Computed values

Mg$_{2}$PdAl$_{3}$ (space group R$\bar{3}$m) by r2SCAN meta-GGA → incompressibility 90 GPa